Calculated properties

EuFe2Si2 (space group I4/mmm) by r²SCAN+U → Curie–Weiss temperature 49 K
CdCu₂SiTe₂Se₂ (space group Fmm2), gadolinium atom occupying a cadmium lattice site, defect formation energy minimized over growth conditions by r²SCAN+rVV10 with HSE06 band edges → defect formation energy with EF halfway between the VBM and CBM 1.52 eV
CsFeIrO6 (space group P312), 193Ir Mössbauer spectrum by r2SCAN → quadrupole splitting (QS) at the Ir site -7.02 mm/s, EFG tensor eigenvalue Vzz for Ir -45.5 ×10²¹ V/m², iridium electric field gradient (EFG) asymmetry parameter 0.00
GaV₆Sb (space group Pm-3) by r²SCAN+SOC → magnetic anisotropy constant K 0.013 MJ/m³, magnetic anisotropy energy (MAE) 0.0048 meV per magnetic atom
MnP₂O₈ (space group C2/c) by r²SCAN+U → square root of the per-axis mean-square displacement (MSD) of Mn at 0 K 0.036 Å, square root of the per-axis mean-square displacement (MSD) of P at 0 K 0.039 Å, square root of the per-axis mean-square displacement (MSD) of O at 0 K 0.057 Å
Mn2NiPt8 (space group C2/m) by r²SCAN+SOC → magnetic anisotropy constant K 2.29 MJ/m³, magnetic anisotropy energy (MAE) 0.77 meV per magnetic atom
AuPt₂Ba₆N (space group R3) by r2SCAN → total density of states (TDOS) at EF 0.42 per eV per atom, bare electronic specific heat coefficient γ 10.0 mJ/(mol K²)
ZnY₄PTe₂ (space group P2/m) by r²SCAN+rVV10 → ρλ along the worst axis 41.4 ×10⁻¹⁶ Ω m²
Sc₂La₂BaO₇ (space group P4₂/mnm), yttrium atom occupying a barium lattice site, defect formation energy minimized over growth conditions by r²SCAN with HSE06 band edges (remark: further charges may be stable) → defect formation energy with EF halfway between the VBM and CBM 0.18 eV
ZnIr₂Ba (space group R-3m), Ir-193 Mossbauer data by r2SCAN → quadrupole splitting (QS) at the Ir site 2.41 mm/s, EFG tensor eigenvalue Vzz for Ir 15.6 ×10²¹ V/m², iridium electric field gradient (EFG) asymmetry parameter 0.00
In₂MgSe₄ (space group R-3m) by HSE06+SOC → a-axis electrical conductivity per relaxation time σ/τ of the undoped material at 600 K 6.7e-05 ×10¹⁸ per Ω m s, intrinsic c-axis conductivity normalised by the relaxation time τ at 600 K 5e-05 ×10¹⁸ per Ω m s
RuO2F (space group Pnna) by r²SCAN+SOC → magnetic anisotropy constant K 1.28 MJ/m³, magnetic anisotropy energy (MAE) 0.42 meV per magnetic atom
γ-SeO₂ by r²SCAN+rVV10 and r²SCAN → electron–LO-phonon coupling constant αe 2.62, electron polaron binding energy 160 meV, effective mass of the electron polaron 2.1 mₑ, h⁺ polaron eff. mass 13 mₑ
PtCo₂Mo (space group I-4m2) by r2SCAN → EFG tensor eigenvalue Vzz for Pt -4.80 ×10²¹ V/m², platinum electric field gradient (EFG) asymmetry parameter 0.00
MoS₂(0001) [R3m]/Bi₂Te₃(0001) [R-3m] interface by r²SCAN+rVV10 with HSE06 band edges → valence band step from the substrate to the film -0.46 eV, conduction band step from the substrate to the film 0.87 eV
IrZnIn4 (space group I4/mcm) by r2SCAN → EFG tensor eigenvalue Vzz for Ir -2.05 ×10²¹ V/m², iridium electric field gradient (EFG) asymmetry parameter 0.00, Ir quadrupolar coupling constant CQ (absolute value) 40.5 MHz, highest-frequency Ir NQR line 20.3 MHz